Calculated properties

Calculations on Ni3Si4 (space group C2/m, monoclinic) with SG4 yield a DOS near EF (about ±0.2 eV) of 0.332 states/eV per atom.